| formula | case | method | remark | C_Q(¹⁷O) [MHz] | electric field gradient asymmetry parameter |
|---|---|---|---|---|---|
| Ga2O3 in the amorphous phase | O atom (bonded to 3 Ga; 2.91 Å from the defect) at an O vacancy (charge 0; the missing O was bonded to 3 Ga; nearest metals Ga at 1.5 Å, Ga at 1.6 Å, Ga at 2.2 Å, Ga at 3.4 Å and Ga at 3.5 Å) | r2SCAN meta-GGA | such values missed their lab check; a learned potential made the glass | 5.30 | 0.48 |